First-principles data

PBEsol+SOC run on Co6MoNb [P4/mmm] finished: electronic DOS in a window of about ±0.2 eV centered on the Fermi energy = 1.051 states/eV per atom, largest single-site spin moment (m_max) = 1.031 μ_B, largest orbital moment magnitude on any atom = 0.053 μ_B
TM run on LaPd4Zn [Cmmm] finished: electronic DOS in a window of about ±0.2 eV centered on the Fermi energy = 0.390 states/eV per atom
DFT-PBEsol run on Ni3Sn-type LaAl3 [P63/mmc] (remark: doubtful) finished: electronic DOS in a window of about ±0.2 eV centered on the Fermi energy = 0.321 states/eV per atom
DFT-PBEsol run on Mo2RhAl [Pmmm] finished: electronic DOS in a window of about ±0.2 eV centered on the Fermi energy = 0.573 states/eV per atom, average band velocity magnitude at EF = 4.287 10⁵ m/s, arithmetic mean of the Voigt and Reuss shear moduli = 65.51 GPa, Young's modulus (Voigt–Reuss–Hill average) = 180.1 GPa, Drude plasma energy ħω_p averaged over directions = 5.138 eV, product of resistivity and electron mean free path, averaged over directions = 10.21 10⁻¹⁶ Ω m²
DFT-HSE06 run on C4Nb3Zr [Pm-3m] finished: electronic DOS in a window of about ±0.2 eV centered on the Fermi energy = 0.297 states/eV per atom
DFT-HSE06 run on A15 AuNb3 finished: electronic DOS in a window of about ±0.2 eV centered on the Fermi energy = 1.089 states/eV per atom
optPBE-vdW run on BaEuGe6Ir2 [Amm2] finished: electronic DOS in a window of about ±0.2 eV centered on the Fermi energy = 0.725 states/eV per atom, near-EF spin polarization = 45.51 %, largest single-site spin moment (m_max) = 6.512 μ_B
DFT-HSE06 run on Ag2PbTe4Zn [I-42m] finished: electronic DOS in a window of about ±0.2 eV centered on the Fermi energy = 0.091 states/eV per atom
mBEEF run on LaPd2Ga [P63/mmc], on the lattice of ScPd2Ga finished: electronic DOS in a window of about ±0.2 eV centered on the Fermi energy = 0.420 states/eV per atom
DFT-PBEsol run on AuCu2Zn3 [P4/mmm], in the Pt2AuZn3 lattice finished: electronic DOS in a window of about ±0.2 eV centered on the Fermi energy = 0.263 states/eV per atom, Drude plasma energy ħω_p averaged over directions = 8.412 eV, ab-plane unscreened plasma frequency = 8.611 eV, ωp ∥ c = 8.000 eV, product of resistivity and electron mean free path, averaged over directions = 8.544 10⁻¹⁶ Ω m², basal-plane ρλ = 7.944 10⁻¹⁶ Ω m²
DFT-HSE06 run on MoRe2Ti [Fm-3m] finished: electronic DOS in a window of about ±0.2 eV centered on the Fermi energy = 0.208 states/eV per atom, average band velocity magnitude at EF = 3.675 10⁵ m/s
DFT-HSE06 run on As3SSc4 [Cmmm], biaxially strained by +2% in the (001) plane, cell otherwise fixed finished: electronic DOS in a window of about ±0.2 eV centered on the Fermi energy = 0.216 states/eV per atom, strain energy Es = 10.96 meV/atom, average in-plane normal stress (+ tensile, − compressive) = 4.251 GPa
DFT (LDA) run on BaPdZn2 [R-3m], biaxially strained by +3.6% in the (0001) plane, cell otherwise fixed finished: electronic DOS in a window of about ±0.2 eV centered on the Fermi energy = 0.582 states/eV per atom, average band velocity magnitude at EF = 5.098 10⁵ m/s, strain energy Es = 30.51 meV/atom, average in-plane normal stress (+ tensile, − compressive) = 5.663 GPa
HISS run on AlCu2Pt [Pmm2] finished: electronic DOS in a window of about ±0.2 eV centered on the Fermi energy = 0.252 states/eV per atom, average band velocity magnitude at EF = 9.782 10⁵ m/s
DFT-PBEsol run on Ge2SnTe2Ti [P4mm], uniaxial strain ε = -1.2% along [001] finished: electronic DOS in a window of about ±0.2 eV centered on the Fermi energy = 0.440 states/eV per atom, strain energy Es = 0.871 meV/atom, tension-positive uniaxial stress = -1.075 GPa
HSE12s run on Au3SnBi2 [I4/mmm] finished: electronic DOS in a window of about ±0.2 eV centered on the Fermi energy = 0.413 states/eV per atom
DFT-HSE06 run on AsBaSb [Amm2], external pressure of 3 GPa (remark: doubtful) finished: electronic DOS in a window of about ±0.2 eV centered on the Fermi energy = 0.235 states/eV per atom
WC run on BaCa [P63/mmc] finished: electronic DOS in a window of about ±0.2 eV centered on the Fermi energy = 1.225 states/eV per atom, average band velocity magnitude at EF = 2.523 10⁵ m/s
rev-vdW-DF2 run on Al3Cu [P4/nmm] finished: electronic DOS in a window of about ±0.2 eV centered on the Fermi energy = 0.337 states/eV per atom
DFT-PBEsol run on Mg2ScPd3 [P4/mmm], +1.5% uniaxial strain along [110] finished: electronic DOS in a window of about ±0.2 eV centered on the Fermi energy = 0.442 states/eV per atom, strain energy Es = 1.215 meV/atom, tension-positive uniaxial stress = 1.097 GPa
DFT-HSE06 run on Al4MoTi3 [C2/m] finished: electronic DOS in a window of about ±0.2 eV centered on the Fermi energy = 0.512 states/eV per atom
DFT-r2SCAN run on AsIn4Sb3 [P3m1] finished: electronic DOS in a window of about ±0.2 eV centered on the Fermi energy = 0.030 states/eV per atom
DFT-HSE06 run on Ge2SiC [Pmm2], +3% biaxial strain in the (001) plane finished: electronic DOS in a window of about ±0.2 eV centered on the Fermi energy = 0.174 states/eV per atom, average band velocity magnitude at EF = 9.905 10⁵ m/s
DFT-HSE06 run on CuMgSe4Zn2 [I-42m], in the MgAgZn2Se4 lattice finished: electronic DOS in a window of about ±0.2 eV centered on the Fermi energy = 0.524 states/eV per atom